DFT results

When C40 VSi2 (space group P6422) (-1.5% uniaxial strain along [11-20]) is calculated with rev-vdW-DF2, the density of states within about 0.2 eV of the Fermi energy is 0.587 states/eV per atom.

We ran PBEsol+D3(BJ) on zinc-blende GaBi (space group F-43m) and found that its density of states within about 0.2 eV of the Fermi energy is 0.083 states/eV per atom, its Voigt–Reuss–Hill shear modulus is 21.87 GPa, its E_Hill is 56.85 GPa, its second-order elastic constant C11 is 66.83 GPa, its second-order elastic constant C12 is 37.53 GPa and its second-order elastic constant C44 is 28.61 GPa.

We ran revTPSS on B2 CoAl (under 5 GPa) and found that its density of states within about 0.2 eV of the Fermi energy is 0.355 states/eV per atom.

When Mg2Pb (space group Fm-3m) (ε_[110] = -2%, uniaxial) is calculated with PBE, the density of states within about 0.2 eV of the Fermi energy is 0.103 states/eV per atom, the strain-induced change in total energy is 2.478 meV per atom and the σ (uniaxial, tension positive) is -1.131 GPa.